Computed values

With PBEsol, we obtain for CuAg3Cd2I8 (C2) a cell volume per atom of 35 Å³/atom.
With HSE06, we obtain for the hexagonal CsNiBr3(11-20) surface (P6_3/mmc, hexagonal) (7.4 Å film) a calculated Eg of 3.6 eV.
With HSE06, we obtain for a neutral Sn antisite on the Si site in tetragonal SnGeSi2O8 (P-4, tetragonal) (24-atom cell) an average outward breathing displacement of the defect's nearest neighbours of 0.303 angstrom and a maximum change in position of a host atom of 0.324 angstrom.
With MACE-MPA-0 (machine-learned potential), we obtain for the tetragonal BaCaGa(101) surface (P4/nmm, tetragonal) (17.2 Å film) a surface formation energy of 0.4 J/m2.
Calculations on tetragonal MoCoRhCu (I-4m2, tetragonal) with r2SCAN-L (remark: doubtful: it includes the strain energy of another functional's geometry) yield an energy relative to the composition-weighted average of MoRh2Cu and MoCo2Cu in their I4/mmm forms of 20.67 meV per atom.
Calculations on Hg substituting for In (site 1 of 2) in In2AlP3 (C2221) (1 in 8) with LDA (remark: doubtful: it includes the strain energy of another functional's geometry) yield a substitutional energy of 0.9 eV.
With r2SCAN, we obtain for monoclinic HfTi3Ni4Ga2Bi2 (C2, monoclinic) a cell volume per atom of 17 Å³/atom.
With LDA, we obtain for HgZn2Se2Te (P3m1) a calculated Eg of 0.0 eV.
With r2SCAN, we obtain for hexagonal Ti4InSn (P-6m2, hexagonal) a mean density of states in a window of roughly ±0.4 eV centred on EF of 0.933 states/eV per atom.
Calculations on Se substituting for Te in BaLaTe2 (R-3m) (1 in 14) with HSE12s (remark: doubtful) yield a mean density of states in a window of roughly ±0.4 eV centred on EF of 0.392 states/eV per atom.
Calculations on a Fe dopant on a Co site in cubic ZrCoNiSn (F-43m, cubic) (1 in 8) with SevenNet-l3i5 (machine-learned potential) yield a substitutional energy of 0.2 eV.
Calculations on trigonal BaTlO6I (P312, trigonal) with r2SCAN yield a calculated maximum gap around the Fermi energy of 2.236 eV and a calculated gap between the highest occupied and lowest unoccupied levels of 2.236 eV.
Calculations on the tetragonal In2AlNAs2(100) surface (I-4m2, tetragonal) (7.9 Å film) with PBEsol yield an E_vac − EF of 4.7 eV.
Calculations on CaGa2Ge (P4/mmm) with r2SCAN yield a mean density of states in a window of roughly ±0.4 eV centred on EF of 0.395 states/eV per atom.
Calculations on a Ta dopant on a W site (next to 6 Te) in trigonal W2STe3 (P-3m1, trigonal) (1 in 12) with HSE06 (remark: doubtful) yield a cell spin magnetic moment of 0.500 μ_B and a largest single-site spin moment (m_max) of 0.056 μ_B.
With r2SCAN, we obtain for orthorhombic CoIr2Ni3GeSi5 (Pmm2, orthorhombic) a magnetization M of 0.1 μB/atom.
With r2SCAN, we obtain for the (11-20) surface of Ti3AgTe6 (R-3) (9.8 Å film) a mean density of states in a window of roughly ±0.2 eV centred on EF of 0.497 states/eV per atom.
Calculations on the tetragonal ZrCuGeAs(100) surface (P4/nmm, tetragonal) (5.5 Å film) with LDA yield an E_vac − EF of 4.7 eV.
With TASK, we obtain for the (100) surface of AcOBr (P4/nmm) (10.7 Å film) an IP of 5.4 eV.
Calculations on a neutral vacant C site (site 1 of 7) in rhombohedral Hf4Zr3C7 (R3m, rhombohedral) (42-atom cell) with r2SCAN yield an average outward breathing displacement of the defect's nearest neighbours of 0.111 angstrom and a maximum change in position of a host atom of 0.113 angstrom.
With LDA, we obtain for a neutral vacant S site (site 2 of 6) in trigonal HfSn3S6Se2 (P3m1, trigonal) (36-atom cell) a calculated maximum gap around the Fermi energy of 0.454 eV and a calculated gap between the highest occupied and lowest unoccupied levels of 0.454 eV.
Calculations on the monoclinic MoNiB2(110) surface (P2_1/m, monoclinic) (11.6 Å film) with PBEsol yield a calculated Eg of 0.0 eV.
With BEEF-vdW, we obtain for a Fe dopant on a Si site in orthorhombic Mg2GeSiN4 (Pmn2_1, orthorhombic) (1 in 4) a cell spin magnetic moment of 4 μ_B and a largest single-site spin moment (m_max) of 3.016 μ_B.
Calculations on a neutral Ga antisite on the Y site in tetragonal Y2PdGa7 (P-4m2, tetragonal) (30-atom cell) with optB88-vdW yield a mean density of states in a window of roughly ±0.4 eV centred on EF of 0.317 states/eV per atom.